Q: What does r²SCAN give for a Ga atom (bonded to 5 O; 3.82 Å from the defect) at interstitial H (charge +1; as a hydroxyl; nearest metals Ga at 2.3 Å, Zn at 2.4 Å, Zn at 2.5 Å, Ga at 2.6 Å and Zn at 3.2 Å) in amorphous InGaZnO4 (cooled at 3 K/ps) (remark: not checked against measurements; a learned potential made the glass; without the cell's charged background, about 0.2 eV higher per unit of positive charge; with the core hole its sign may differ)?
A: The Ga 1s binding energy shift in the initial-state approximation, relative to the Ga mean in the pristine film is -0.04 eV and the Ga 1s BE shift (initial state only, same atom, defective minus pristine) is -0.05 eV.